* AlSb (F-43m), (110) surface, 4.4 Å film: GGA-PBE specific surface energy 0.45 J m-2
* rhombohedral AuAg(11-20) slab (R-3m), 5.7 Å thick film: EAM (force field) specific surface energy 1.12 J m-2
* zinc-blende BP(110) slab (F-43m), 14.4 Å thick film: PBE+D3(BJ) (remark: doubtful: it includes the strain energy of another functional's geometry) specific surface energy 2.42 J m-2
* cubic Mn<sub>3</sub>Ge(111) slab (Pm-3m), 8.3 Å thick film: GGA-PBE (remark: doubtful: it includes the strain energy of another functional's geometry) specific surface energy 1.91 J m-2
* monoclinic ScCu<sub>3</sub>In<sub>2</sub>O<sub>6</sub>(010) slab (C2/m), 9.8 Å thick film: SevenNet-0 (machine-learned potential) specific surface energy 0.73 J m-2
* orthorhombic VMnB<sub>2</sub>(010) slab (Amm2), 4.5 Å thick film: GGA-PBEsol (remark: doubtful) specific surface energy 4.23 J m-2
* CdHfO3 (C2/m), (001) surface, 7.1 Å film: r²SCAN (remark: doubtful: it includes the strain energy of another functional's geometry) specific surface energy 1.01 J m-2
* rhombohedral ordered AlP<sub>0.2</sub>As<sub>0.8</sub>(11-20) slab (R3m), 8.0 Å thick film: PET-OMat-S (machine-learned potential) specific surface energy 0.72 J m-2
* K2NiF4-type Ba<sub>2</sub>PbO<sub>4</sub>(001) slab, 6.6 Å thick film: DFT-LDA (remark: doubtful: it includes the strain energy of another functional's geometry) specific surface energy 0.85 J m-2
* tetragonal Ti<sub>2</sub>Ag(001) slab (I4/mmm), 12.1 Å thick film: GGA-PBE specific surface energy 2.77 J m-2
* tetragonal ordered Sn<sub>0.6</sub>Ge<sub>0.4</sub>(100) slab (P4/mbm), 8.0 Å thick film: GGA-PBEsol (remark: doubtful: it includes the strain energy of another functional's geometry) specific surface energy 0.57 J m-2
* rock-salt CdSe(001) slab, 8.6 Å thick film: PET-OMat-S (machine-learned potential) specific surface energy 0.24 J m-2
* trigonal Ga<sub>5</sub>AlN<sub>6</sub>(10-10) slab (P31m), 9.6 Å thick film: PET-OMat-S (machine-learned potential) specific surface energy 1.69 J m-2
* tetragonal IrRu<sub>2</sub>NiGe<sub>2</sub>(001) slab (P-4m2), 12.5 Å thick film: GGA-PBE specific surface energy 1.50 J m-2
* rhombohedral C<sub>4</sub>Si(10-11) slab (R-3m), 9.5 Å thick film: GGA-PBE (remark: doubtful: it includes the strain energy of another functional's geometry) specific surface energy 2.09 J m-2
* trigonal Ga<sub>2</sub>InAsSb<sub>2</sub>(11-20) slab (P3m1), 6.5 Å thick film: revPBE+D3 (remark: doubtful: it includes the strain energy of another functional's geometry) specific surface energy 0.62 J m-2
* rhombohedral In<sub>2</sub>GaAl<sub>2</sub>As<sub>5</sub>(11-20) slab (R3m), 8.3 Å thick film: GGA-PBEsol specific surface energy 0.61 J m-2
* trigonal NbRu<sub>3</sub>Al<sub>2</sub>(10-10) slab (P-3m1), 7.5 Å thick film: GGA-PBE specific surface energy 2.50 J m-2
* wurtzite ZnSe(11-20) slab (P6<sub>3</sub>mc), 10.1 Å thick film: Stillinger-Weber (force field) specific surface energy 0.95 J m-2 [lab value: ZnSe (F-43m): surface energy 0.6 J/m² ((110) face, fracture energy, fracture experiments)]
* rhombohedral ordered ZnS<sub>0.6</sub>Se<sub>0.4</sub>(11-20) slab (R3m), 7.9 Å thick film: Stillinger-Weber (force field) specific surface energy 1.07 J m-2
* MgMnMo2N4 (P-3m1), (11-20) surface, 4.3 Å film: r²SCAN (remark: doubtful: it includes the strain energy of another functional's geometry) specific surface energy 2.93 J m-2
* monoclinic NiAg<sub>2</sub>Cu<sub>3</sub>(100) slab (C2/m), 8.0 Å thick film: PET-OMat-S (machine-learned potential) specific surface energy 1.20 J m-2
* Zn2SeS (Pmn21), (100) surface, 7.8 Å film: GGA-PBEsol specific surface energy 0.40 J m-2
* trigonal Ca<sub>2</sub>Zn<sub>2</sub>S<sub>3</sub>Se(11-20) slab (P3m1), 8.3 Å thick film: DFT-LDA (remark: doubtful: it includes the strain energy of another functional's geometry) specific surface energy 0.48 J m-2